Calculated properties

Compound	Space group	System	Functional	Average outward displacement of the defect's nearest neighbors [Å]	Maximum change in position of a host atom [Å]
PdFeV$_{2}$	P4/mmm	neutral $\mathrm{Va_{Fe}}$ defect, 32-atom host supercell	DFT (PBE)	-0.019	0.123
2H-Ge	-	neutral $\mathrm{Va_{Ge}}$ defect, 48-atom host supercell	DFT (PBEsol)	-0.432	0.490
Ga$_{4}$TeSe$_{2}$S	P3m1	neutral $\mathrm{Ga_{S}}$ defect, 32-atom host supercell	PBE+D3(BJ)	0.078	0.143
GaAlO$_{3}$	P$\bar{1}$	neutral $\mathrm{Va_{O}}$ defect (4-fold site), 30-atom host supercell	DFT (PBE)	-0.125	0.764
TlInN2	P3m1	neutral Tl-on-In antisite (site 2 of 2), 32-atom cell	DFT (PBEsol)	0.072	0.087
HfTi$_{3}$CN$_{3}$	R3m	neutral $\mathrm{Va_{Ti}}$ defect (site 1 of 3), +4.5% biaxial strain in the (0001) plane, 32-atom supercell	DFT (PBEsol)	0.100	0.116
MoTaS$_{2}$Se$_{2}$	P3m1	neutral $\mathrm{Se_{S}}$ defect (next to 3 Mo), 24-atom host supercell	PBE+D3(BJ)	0.028	0.028
MoWSe$_{2}$Te$_{2}$	P3m1	neutral $\mathrm{W_{Se}}$ defect (next to 3 W), 24-atom host supercell	rev-vdW-DF2	-0.211	0.213
Ga$_{2}$SeS	P$\bar{3}$m1	neutral $\mathrm{Ga_{Se}}$ defect, 32-atom host supercell	PBE+D3(BJ)	-0.128	0.128
HgCs$_{2}$O$_{2}$	I4/mmm	neutral $\mathrm{Va_{O}}$ defect, -2% biaxial strain in the (001) plane, 25-atom supercell	DFT (PBE)	-0.082	0.168
MoNb	Cmmm	neutral $\mathrm{Nb_{Mo}}$ defect, 32-atom host supercell	DFT (PBE)	0.026	0.031
TaW2MoS8	P3m1	neutral W vacancy (site 2 of 2), 36-atom cell	PBE+D3(BJ)	0.003	0.313
Li2FeNiO4	I-4m2	neutral Ni-on-Li antisite (site 2 of 2), 32-atom cell	DFT (PBEsol)	-0.035	0.095
MoNbCN	P3m1	neutral $\mathrm{Va_{N}}$ defect, 36-atom host supercell	DFT (PBE)	0.077	0.109
In2PAs	Pm	neutral In-on-P antisite (site 3 of 3), 24-atom cell	DFT (PBEsol)	0.169	0.184
ZnGaInO$_{4}$	R3m	neutral $\mathrm{Va_{O}}$ defect (next to 1 Ga and 3 Zn), 28-atom host supercell	DFT (PBEsol)	-0.107	0.198